First-principles data

According to LDA, the (001) surface of rock-salt HfC [Fm-3m] (6.9 Å film) has a density of electronic states g(E) within roughly 0.2 eV on either side of the Fermi level of 0.171 states/eV per atom. According to CHGNet 0.3.0+D3(BJ) (machine-learned potential), a (100) slab of double perovskite Sr$_{2}$NiWO$_{6}$ [No. 87] (11.2 Å slab) (remark: not the ground state) has a surface energy per unit area of 1.38 J m-2. According to PBEsol, a (100) slab of orthorhombic InGa$_{2}$PAs$_{2}$ [No. 44] (6.1 Å slab) has an electron affinity χ of 4.80 eV. According to PBEsol, the neutral aluminum vacancy (4-fold site) in tetragonal BaAl$_{4}$ [No. 139] (supercell size: 25 atoms) has a mean outward relaxation of the nearest neighbours around the defect of -0.078 Å and a maximum host-atom displacement of 0.134 Å.